DFT results

We ran HISS on a (101)-oriented surface of Ca5Pd4Au (P4/mmm, no. 123) (13.7 Å film) and found that its workfunction is 3.32 eV.
We ran DFT-PBEsol on Cd8La2LiZn (Pmm2, no. 25) and found that its theoretical band-gap energy is 0.00 eV.
When In3Te2 (R-3m, no. 166) is calculated with DFT-PBEsol (remark: without LO-TO splitting), the maximum zone-center phonon frequency (no LO-TO splitting) is 118 cm^-1.
We ran r²SCAN+D3(BJ) on Cu incorporated on the Zn sublattice (site 5 of 5) in Mg2Zn5S6Se (R3m, no. 160) (1 in 15) (remark: doubtful: the moment doesn't fit the electron count, so bands are partly filled on this k-mesh) and found that its total spin magnetic moment of the cell is 0.745 Bohr magnetons and its maximum site-projected spin moment is 0.277 Bohr magnetons.
When a (100)-oriented surface of YFeGe (I4/mmm, no. 139) (8.0 Å film) is calculated with DFT (r2SCAN), the magnetization M is 0.60 μ_B/atom.
We ran r²SCAN+D3(BJ) on a neutral interstitial Cu atom in Hf2TiTe6 (R-3, no. 148) (36-atom cell, from the pure elements) and found that its defect formation enthalpy ΔH_f is 0.55 eV.
When a (11-20)-oriented surface of GaAlP2 (R-3m, no. 166) (3.8 Å film) is calculated with hybrid DFT (HSE06), the ionization potential (IP) is 5.51 eV.
When Ti3AuH3 (Pm-3n, no. 223) is calculated with hybrid DFT (HSE06), the mean density of states in a window of roughly ±0.4 eV centred on E_F is 0.230 states/eV per atom.